Calculated properties

PBEsol on HSE06 geometries predicts that Zn on Al's site next to interstitial H in wurtzite AlN (space group P63mc) (charge -1, spin 1/2, about Cs symmetry, nucleus: N with 3 Al at 1.84 to 1.88 Å, 1 Zn at 2.04 Å and 1 H at 2.07 Å, 2.07 Å from the atom with the most spin, mean of 2 alike) (remark: this charge is never the stable one) has an isotropic ¹⁴N hyperfine coupling a of 15.4 MHz, an axial ¹⁴N hyperfine coupling b (A∥ = a + 2b) of 4.23 MHz and a net spin on the atom (in its Voronoi cell) of 0.081 electrons.

DD-PBE0 on HSE06 geometries gives the Ti-N pair (Ti(Zr)–N(O)) in monoclinic zirconia (charge +2, spin 1/2, on the O site with 3 Zr at a mean 2.09 Å, about C1 symmetry, nucleus: N with 1 O at 1.36 Å, 1 Ti at 2.02 Å and 1 Zr at 2.37 Å, part of the defect and with the most spin) an isotropic ¹⁴N hyperfine coupling a of 30.7 MHz, an axial ¹⁴N hyperfine coupling b (A∥ = a + 2b) of 39.8 MHz, a quadrupole coupling eQVzz/h of ¹⁴N of -5.67 MHz and a net spin on the atom (in its Voronoi cell) of 0.777 electrons.

DD-PBE0 on HSE06 geometries predicts that Cr at the B position in boron nitride (space group F4̄3m) (charge -2, spin 5/2, about Td symmetry, nucleus: N with 4 B at 1.56 to 1.57 Å, 4.69 Å from the atom with the most spin, mean of 4 alike) has an isotropic ¹⁴N hyperfine coupling a of 0.68 MHz, an axial ¹⁴N hyperfine coupling b (A∥ = a + 2b) of 0.04 MHz, a quadrupole coupling eQVzz/h of ¹⁴N of 0.06 MHz and a net spin on the atom (in its Voronoi cell) of 0.001 electrons.

PBEsol on HSE06 geometries gives the O-Mg pair (Oᵢ–Mg(Si)) in β-silicon nitride (charge -1, spin 1/2, about Cs symmetry, nucleus: N with 2 Si at 1.64 to 1.66 Å and 1 Mg at 1.92 Å, 2.75 Å from the atom with the most spin, mean of 2 alike) an isotropic ¹⁴N hyperfine coupling a of 0.68 MHz, an axial ¹⁴N hyperfine coupling b (A∥ = a + 2b) of 2.22 MHz, a quadrupole coupling eQVzz/h of ¹⁴N of 1.32 MHz and a net spin on the atom (in its Voronoi cell) of 0.042 electrons.

HSE06 gives Mo at the Ga position in α-gallium nitride (charge +2, spin 1/2, about Cs symmetry, nucleus: N with 1 Mo at 1.91 Å and 3 Ga at 2.01 to 2.05 Å, 1.91 Å from the atom with the most spin, mean of 2 alike) an isotropic ¹⁴N hyperfine coupling a of -2.61 MHz, an axial ¹⁴N hyperfine coupling b (A∥ = a + 2b) of 2.16 MHz, a quadrupole coupling eQVzz/h of ¹⁴N of 0.69 MHz, a field-gradient asymmetry η of 0.21, a net spin on the atom (in its Voronoi cell) of 0.032 electrons and a net s spin on the atom (in its PAW sphere) of -0.001 electrons.

PBEsol on HSE06 geometries predicts that the Y-N pair (Y(La)–N(O)) in hexagonal lanthanum oxide (charge 0, spin 1/2, on the O site with 6 La at a mean 2.73 Å, about Cs symmetry, nucleus: N with 1 Y at 2.69 Å, 5 La at 2.71 to 2.87 Å and 2 O at 3.05 Å, part of the defect and with the most spin) has an isotropic ¹⁴N hyperfine coupling a of 13.4 MHz, an axial ¹⁴N hyperfine coupling b (A∥ = a + 2b) of 33.0 MHz, a quadrupole coupling eQVzz/h of ¹⁴N of 5.75 MHz and a net spin on the atom (in its Voronoi cell) of 0.837 electrons.

HSE06 predicts that Co at the Si position in sinoite (disilicon dinitride oxide) (charge +1, spin 3, about C1 symmetry, nucleus: N with 2 Si at 1.72 to 1.73 Å and 1 Co at 1.80 Å, 1.8 Å from the atom with the most spin) has an isotropic ¹⁴N hyperfine coupling a of 5.95 MHz, an axial ¹⁴N hyperfine coupling b (A∥ = a + 2b) of 1.89 MHz, a quadrupole coupling eQVzz/h of ¹⁴N of -0.65 MHz, a field-gradient asymmetry η of 0.61, a net spin on the atom (in its Voronoi cell) of 0.468 electrons and a net s spin on the atom (in its PAW sphere) of 0.017 electrons.